r2SCAN+rVV10 gives amorphous HfO₂ bearing 6.7 OH per nm², with adsorbed AlCl₃ (0.84 intact molecules per nm²) (remark: one small patch, and a learned potential made the glass; a bond of the surface opens) a deformation energy of the substrate of 0.99 eV, an adsorbate contribution to the deformation energy of 0.85 eV, a ΔE_int of the deformed adsorbate and slab of -4.79 eV, a non-local van der Waals contribution to the adsorption energy of -0.37 eV, a ΔZPE_ads of 0.04 eV and a highest-frequency harmonic mode of the adsorbate of 757 cm⁻¹.
r2SCAN+rVV10 predicts that pyridine adsorbed on bare α-quartz SiO2(0001), closed by siloxane bridges (0.70 intact molecules per nm²) has a deformation energy of the substrate of 0.01 eV, an adsorbate contribution to the deformation energy of 0.00 eV, a ΔE_int of the deformed adsorbate and slab of -0.41 eV and a non-local van der Waals contribution to the adsorption energy of -0.27 eV.